At the PBE0-D3(BJ)/SMD//B3LYP-D4 level, the aqueous cleavage of the Ge-Si bond of Ge(OSiH3)3-SiH3 (a cluster model of SiGe under its native oxide) by F⁻ (3 additional explicit H₂O, etchant at 1 mol L⁻¹, associative reaction path) (remark: this method missed its lab check) shows a Gibbs free energy of the reactant complex relative to the separated reactants at 25 °C of 35.3 kJ/mol, a G(adduct intermediate) − G(separated reactants) at 25 °C of 19.8 kJ/mol, a Gibbs energy of the second transition state relative to the separated reactants (Ge-O forms, Ge-Si breaks and H transfer, 25 °C) of 165.4 kJ/mol and a Gibbs free energy of the product complex relative to the separated reactants at 25 °C of 8.5 kJ/mol. At the PBE0-D3(BJ)/SMD//B3LYP-D4 level, HF₂⁻-induced splitting of Si(OH)₃-OSi(OH)₃ (SiO₂ model cluster) at its Si–O bond under aqueous conditions (6 additional explicit H₂O, etchant at 1 mol L⁻¹, associative reaction path) (remark: this method missed its lab check) shows a Gibbs free energy of the reactant complex relative to the separated reactants at 25 °C of -10.5 kJ/mol, a G(TS1) − G(separated reactants) for Si–F formation at 25 °C of 41.0 kJ/mol, a G(adduct intermediate) − G(separated reactants) at 25 °C of 15.0 kJ/mol, a G(TS2) − G(separated reactants) for Si–O bond breaking with H transfer at 25 °C of 33.0 kJ/mol and a Gibbs free energy of the product complex relative to the separated reactants at 25 °C of -6.7 kJ/mol. According to r2SCAN-D4/SMD//B3LYP-D4, hydrolytic Si–O bond scission by H₃O⁺ in aqueous acid for silicon oxynitride modeled as the Si(NHSiH₃)₂(OH)-OSiH₃ cluster (3 additional explicit H₂O, etchant at 1 mol L⁻¹, associative reaction path) (remark: this method missed its lab check) has a Gibbs free energy of the reactant complex relative to the separated reactants at 25 °C of 25.3 kJ/mol, a G(TS1) − G(separated reactants) for Si–O formation at 25 °C of 53.6 kJ/mol, a ΔG of the first intermediate (adduct) vs. separated reactants at 25 °C of 28.8 kJ/mol, a relative Gibbs energy of TS2 (3 H transfers, 25 °C, separated reactants = 0) of 50.1 kJ/mol, a Gibbs free energy of the second intermediate (adduct) relative to the separated reactants at 25 °C of 1.5 kJ/mol and a Gibbs energy of the third activated complex (Si-O bond forming) minus the summed Gibbs energies of the individual reactants at 25 °C of 47.7 kJ/mol. At the DLPNO-CCSD(T)/CBS//B3LYP-D4 plus ωB97M-V/SMD solvation level, F⁻-induced Si–N bond scission in Si(NH₂)₂F-NHSiH₃ (a cluster representing silicon nitride) in water (1 further explicit water, etchant at 1 mol/L, associative path) (remark: this method missed its lab check; with so few waters the separated reactants lie too high, so the etchant seems too reactive) shows a Gibbs free energy of the reactant complex relative to the separated reactants at 25 °C of 12.7 kJ/mol, a G(TS1) − G(separated reactants) for Si–F formation at 25 °C of 26.8 kJ/mol, a G(adduct intermediate) − G(separated reactants) at 25 °C of -27.9 kJ/mol, a G(TS2) − G(separated reactants) for Si–N bond breaking with H transfer at 25 °C of 60.0 kJ/mol and a Gibbs free energy of the product complex relative to the separated reactants at 25 °C of -45.3 kJ/mol.